First-principles data

| Formula | Symmetry | System | Method | E_surf [J/m^2] |
|---|---|---|---|---|
| Nb₃SiN | Cmcm, No. 63 | (110) slab, 9.4 Å thin film | DFT (PBEsol) | 2.7 |
| Ni₄Al | Imma, No. 74 | (100) slab, 7.6 Å thin film | EAM (force field) | 1.9 |